We ran r²SCAN+rVV10 on a free-standing (110) slab of monoclinic (P21/c) ZrO2 with 8 cation layers (under -1.5% biaxial strain, clean surfaces) (remark: not checked against measurements) and found that its surface energy (mean of both faces, relative to the equally strained crystal) is 1.79 J/m2, its energy relative to the bulk monoclinic (P21/c) phase without strain is 538.7 meV per cation, its energy of the equally strained crystal that it was cut from relative to the bulk monoclinic (P21/c) phase without strain is 15.5 meV per cation and its magnitude of the difference between its faces' vacuum levels is 0.00 eV.
When a free-standing Hf0.5Zr0.5O2 slab (parent phase: tetragonal P42/nmc, orientation: (110), cation layers: 6) (bare slab biaxially strained by -1.5%, Hf and Zr on alternating cation planes, indices based on a 3.6 × 3.6 × 5.2 Å unit cell) is calculated with r²SCAN+rVV10 (remark: not checked against measurements; it may have no barrier to the lower form; only metastable), the surface energy (mean of both faces, relative to the equally strained crystal) is 2.10 J/m2, the energy relative to the bulk monoclinic (P21/c) phase without strain is 671.7 meV per cation, the energy above the lowest structure found for this film is 118 meV per cation and the magnitude of the difference between its faces' vacuum levels is 0.01 eV.
When an unsupported 6-cation-layer HfO2 (001) slab cleaved from the antipolar Pbca phase (Miller indices referred to a 10.0 × 5.2 × 5.0 Å cell, clean surface) is calculated with r²SCAN on r²SCAN+rVV10 geometries (remark: not checked against measurements), the surface energy (mean of both faces) is 1.93 J/m2, the energy relative to the bulk monoclinic (P21/c) phase is 565.1 meV per cation, the energy of the crystal that it was cut from relative to the bulk monoclinic (P21/c) phase is 44.1 meV per cation and the magnitude of the difference between its faces' vacuum levels is 0.00 eV.